First-principles data

[r²SCAN+rVV10] Ag3AsSe4 in I-42m: interband imaginary permittivity ε″ at 0.5 eV = 3.8, interband imaginary permittivity ε″ at 0.75 eV = 5.0, interband imaginary permittivity ε″ at 1 eV = 11, interband imaginary permittivity ε″ at 1.25 eV = 11, interband imaginary permittivity ε″ at 1.5 eV = 6.1, interband imaginary permittivity ε″ at 2 eV = 2.9
[r²SCAN] Sc2SbS in R3m: bare intraband plasma frequency ħω_p = 3.00 eV, minimum unscreened plasma energy over polarizations = 1.92 eV, ħω of the lowest plasmon = 17.33 eV, solar absorptance α_s (opaque) = 54 %, visible light transmittance of a 10 nm film = 30 %, hyperbolic bandwidth = 0.06 eV
[r²SCAN] monoclinic zirconium niobium oxide ZrNbO4 in C2/m: electron mass parallel to the b-axis = 0.86 m0, electron effective mass at 14° from c* = 1.7 m0, m_e* at 14° from a = 3.3 m0
[r²SCAN] rhombohedral Y8C3Se3S in R-3m: interband ε_2 averaged over 800–2500 nm = 8.9